First-principles data

Task: estimate the PBEsol ΔSCF on r2SCAN+rVV10 geometries result for a C atom (in C12H31MoN4; bonded to N and 3 C; one of 2 alike) of reacted Mo(NtBu)2(NMe2)2 (turned into C12H31MoN4 (with H from the slab, on O)) on Si(100)(2×1) with 0.5 ML OH and 0.5 ML H paired on each dimer, with OH confined to one side of the row (coverage = 0.42/nm2) (remark: not checked against measurements; the surface is metastable, as it has a lower form; other products may be lower).
Answer: core-level C 1s binding-energy shift (relative to C bonded to N and 3 C in gaseous Mo(NtBu)2(NMe2)2) -0.28 eV

Task: estimate the RPBE ΔSCF on r2SCAN+rVV10 geometries result for a C atom (in CO; bonded to O, and to 3 Pd of the surface) of the adsorbed product of the step CoCp(CO)2 → Co(C5H5)(CO)* + CO* on bare Pd(111) surface (coverage = 0.95/nm2) (remark: not checked against measurements; may be in another magnetic state; the product may have lower forms).
Answer: C 1s binding energy shift vs. C bound to O and Co in gaseous CpCo(CO)2 (adsorbate-free surface's work function added) -1.93 eV

Task: estimate the all-electron r2SCAN ΔSCF on r2SCAN+rVV10 geometries result for a C atom (bonded to 2 H, C and S) of gaseous ethanethiol (EtSH) (isolated molecule).
Answer: shift in C 1s core ionisation energy relative to carbon attached to 4 H in CH4 gas 0.69 eV

Task: estimate the r2SCAN ΔSCF on r2SCAN+rVV10 geometries result for a C atom (in C8H21HfN2O2; bonded to 3 H and N; one of 2 alike) of the adsorbed product of the step O-Hf(NEtMe)3* + glycol → O-Hf(NEtMe)2(OCH2CH2OH)* + HNEtMe (earlier: Hf(NEtMe)4 binds at O-H and loses NEtMe as HNEtMe) on α-cristobalite SiO2(101) with 4.9 single silanols per nm² (coverage 0.61 per nm²) (remark: not checked against measurements; the product may have lower forms).
Answer: core-level shift of C 1s, referenced to C bonded to 3 H and N in isolated Hf(NEtMe)4, mean of 4 such atoms 0.12 eV, initial-state C 1s chemical shift relative to C bonded to 3 H and N in gaseous Hf(NEtMe)4, averaged over 4 such sites 0.47 eV and relaxation part of the C 1s core-level binding-energy shift relative to C with 3 H and N neighbors in isolated gas-phase tetrakis(ethylmethylamino)hafnium, averaged over 4 such atoms -0.35 eV

Task: estimate the all-electron r2SCAN ΔSCF on r2SCAN+rVV10 geometries result for a C atom (bonded to 2 H and 2 C) of gaseous propane (C3H8) (isolated gas-phase molecule).
Answer: shift in C 1s core ionisation energy relative to carbon attached to 4 H in CH4 gas -0.18 eV

Task: estimate the r2SCAN ΔSCF on r2SCAN+rVV10 geometries result for a C atom (in C6H14N; bonded to H, N and 2 C; one of 2 alike) of the adsorbed product of the step Ge-H* + SiH3(NiPr2) → Ge-NiPr2* + SiH4 on hydrogen-passivated Ge(100)-2×1 surface with a single H on every dimer atom (coverage = 0.78/nm2) (remark: not checked against measurements; the product may have lower forms).
Answer: core-level C 1s binding-energy shift (relative to C bonded to H, N and 2 C in gaseous SiH3(NiPr2)) -1.20 eV, initial-state part of the C 1s shift (relative to C bonded to H, N and 2 C in gaseous SiH3(NiPr2)) 0.26 eV and final-state (screening) part of the C 1s shift (relative to C bonded to H, N and 2 C in gaseous SiH3(NiPr2)) -1.46 eV

Task: estimate the PBEsol ΔSCF on r2SCAN+rVV10 geometries result for a C atom (in C4H11O3Ti; bonded to 3 H and C; one of 2 alike) of the adsorbed product of the step O-Ti(OEt)3* + H2O → O-Ti(OH)(OEt)2* + EtOH (earlier: Ti(OEt)4 monomer binds at O-H and loses OEt as EtOH) on hydroxylated anatase TiO2(001) surface (4.7 terminal OH/nm²) (coverage = 0.78/nm2) (remark: not checked against measurements; the real surface's full reconstruction is left out; the product may have lower forms).
Answer: core-level C 1s binding-energy shift (relative to C bonded to 3 H and C in gaseous Ti(OEt)4) -0.46 eV

Task: estimate the HSE06 ΔSCF on r2SCAN+rVV10 geometries result for a C atom (bonded to 3 H and C; one of 2 alike) of intact adsorbed AlMe2(OiPr) on bare (110) face of GaAs (coverage = 0.74/nm2) (remark: not checked against measurements).
Answer: C 1s binding energy minus that of C bonded to 3 H and one C in gaseous AlMe2(OiPr) -0.72 eV